Calculated properties

formula; space group; case; method; remark; result
Si; -; interstitial C atom adjacent to an interstitial O atom (C_{i}–O_{i}), charge 0, Cs symmetry, local vibrational mode: the highest of 5; DFT-r2SCAN; -; "harmonic wavenumber 1132 cm-1; harmonic wavenumber (64-site cell, one k-point) 1140 cm-1; harmonic wavenumber (¹³C in place of ¹²C at the defect's C) 1094 cm-1; harmonic wavenumber (³⁰Si in place of ²⁸Si at a Si 1.78 Å from the defect's C) 1129 cm-1"
amorphous SiO2 with 2.1 OSiMe3 and 2.1 OH per nm²; -; "band of the antisymmetric Si-O stretch of O bonded to two Si (the highest in wavenumber of 3 such; one mode per cell), 1.5 nm² cell"; r2SCAN+rVV10; "such values missed their lab check in r2SCAN+rVV10; one small patch, and a learned potential made the glass"; "harmonic wavenumber 1123 cm-1; harmonic wavenumber with D in place of H 1123 cm-1"
beta-Si3N4; P6_3/m; Si-site C adjacent to Si-site Mg (C_{Si}–Mg_{Si}), charge -1, C1 symmetry, local vibrational mode: the highest of 3 found about its light atoms, mainly a stretch of N-C; DFT-r2SCAN; further local modes may be missing; "harmonic wavenumber 1440 cm-1; harmonic wavenumber (¹³C in place of ¹²C at the defect's C) 1408 cm-1; harmonic wavenumber (¹⁵N in place of ¹⁴N at an N 1.32 Å from the defect's C) 1423 cm-1"